Computed values

Formula  System  Functional  Remark  Rh-C bond length in the transition state (breaking bond) [Å]  TS imaginary mode frequency with a frozen slab (absolute value) [cm⁻¹]  net adsorbate charge at the transition state from Bader analysis [e]  ΔZPE‡ (forward) [eV]
the reaction Rh(C2H4)2(acac)* → Rh(C2H4)(acac)* + C2H4* on Rh(211) precovered with 5.6 CH3 per nm²  1.78 nm² cell, acac: acetylacetonate  rev-vdW-DF2  DFT didn't follow the whole path  2.65  22  -0.26  -0.04